Simulation summary

Within PBEsol, randomly distributed substitutional Rh on Ta sites in cubic elemental tantalum (Im-3m, cubic) (12.0 defects per 100 lattice sites) is found to have a typical distance from Rh to the nearest Rh of 3.06 Å, a typical distance from Rh to the nearest Ta of 2.73 Å and a typical distance from Ta to the nearest Ta of 2.78 Å.
Randomly distributed substitutional Rh on Ru sites in hexagonal elemental ruthenium (P63/mmc, hexagonal) (25.0 defects per 100 lattice sites) was studied in PBEsol, where its typical distance from Rh to the nearest Rh equals 2.64 Å, its typical distance from Rh to the nearest Ru equals 2.62 Å and its typical distance from Ru to the nearest Ru equals 2.61 Å.